Calculations on Pd7AuGe (Imm2, no. 44) with PBEsol yield a compression modulus of 193 GPa.

Calculations on Cu7Ge2 (P-62m, no. 189) with r2SCAN yield a compression modulus of 138 GPa.

With r2SCAN, we obtain for W2Re4Ir (Cmcm) a compression modulus of 361 GPa.

Calculations on chalcopyrite MgGeSb2 with r2SCAN yield a compression modulus of 45 GPa.

Calculations on Na2BiSbS4 (P21/m, no. 11) with r2SCAN yield a compression modulus of 38 GPa.

With r2SCAN, we obtain for scheelite-type HfSiO4 (I41/a) a compression modulus of 257 GPa.

With r2SCAN, we obtain for Ca4MgIr (F-43m, no. 216) a compression modulus of 34 GPa.

Calculations on Sn2Sb2Se5 (P-3m1) with r2SCAN yield a compression modulus of 28 GPa.